* Bi<sub>2</sub>Mg<sub>2</sub>Ca [P-3m1, no. 164], -1.5% biaxial strain in the (0001) plane: SCAN0 theoretical bandgap 1.93 eV
* CaNi2PdZn2 [P-3m1]: HSE03 theoretical bandgap 0.00 eV
* Ag<sub>5</sub>Co [Cmmm, no. 65]: r2SCAN (remark: not the ground state) theoretical bandgap 0.00 eV
* LiGaTe<sub>2</sub> (lithium gallium telluride) [P3m1, no. 156], on the lattice of LiAlTe2: WC theoretical bandgap 0.00 eV; vs experiment: unstrained LiGaTe2 (chalcopyrite, I-42d): band gap 2.31 eV
* VNi [Pm-3m, no. 221], on the lattice of MoV: HSE06 theoretical bandgap 0.00 eV
* ordered Pt<sub>3</sub>Si<sub>0.5</sub>Ge<sub>1.5</sub> [C2/m, no. 12], +1.6% uniaxial strain along [100], other dimensions held: HSE06 theoretical bandgap 0.00 eV
* GeS2 [P42/mnm]: r2SCAN theoretical bandgap 0.00 eV; vs experiment: GeS2 (phase not stated): band gap 3.4 eV
* NbCo<sub>2</sub>Si<sub>2</sub> [I4/mmm, no. 139]: HSE06 theoretical bandgap 0.00 eV
* Na2Al2Po3Te [Fmm2]: M06-HF theoretical bandgap 6.02 eV
* ordered In<sub>0.25</sub>Ga<sub>0.5</sub>Al<sub>0.25</sub>P [P-42m, no. 111]: r2SCAN theoretical bandgap 1.78 eV
* ordered InAs<sub>0.25</sub>P<sub>0.25</sub>Sb<sub>0.5</sub> [I-4, no. 82], +2% uniaxial strain along [001]: LDA theoretical bandgap 0.00 eV
* SrB<sub>2</sub>SiS<sub>6</sub> [P1, no. 1], on the lattice of BaB2SiS6: evGW0@r2SCAN theoretical bandgap 4.52 eV
* LiNbO3-type zinc metagermanate, -1% uniaxial strain along [11-20]: HSE06 theoretical bandgap 3.70 eV
* ordered YP<sub>0.75</sub>Sb<sub>0.25</sub> [Cmmm, no. 65], on the lattice of Y4As3Sb: HSE06 theoretical bandgap 0.00 eV
* PtPdH<sub>6</sub> [R-3, no. 148]: rSCAN theoretical bandgap 0.00 eV
* Zn<sub>3</sub>V [P6<sub>3</sub>/mmc, no. 194]: HSE06 theoretical bandgap 0.00 eV
* AlBAs<sub>2</sub> [P-4m2, no. 115]: HSE06 theoretical bandgap 1.20 eV
* NbSi [Cmcm, no. 63], on the lattice of ZrSi: HSE06 theoretical bandgap 0.00 eV
* InGa5Sb6 [P3m1]: r2SCAN+D3(BJ)+SOC theoretical bandgap 0.00 eV
* rock-salt ZnO [Fm-3m]: HISS theoretical bandgap 3.81 eV; vs experiment: ZnO (phase not stated): band gap 3.2 eV (probably optical gap)
* Cd2GeTe4 [I-4]: HSE06 theoretical bandgap 1.32 eV
* PbSi<sub>3</sub>Ge<sub>4</sub> [R3m, no. 160], -2.25% biaxial strain in the (0001) plane: HSE06 theoretical bandgap 0.00 eV
* GaAlN2 [P2/m]: HISS theoretical bandgap 3.81 eV
* Ca2Mg2AsSe2Cl [Imm2]: HSE06 theoretical bandgap 2.35 eV